First-principles data

compound; case; functional; shortest Os···O contact between neighbouring molecules [Å]
solid Os3(CO)10H2; molecular crystal, space group P-1, 2 formula units per primitive cell; rev-vdW-DF2; 3.77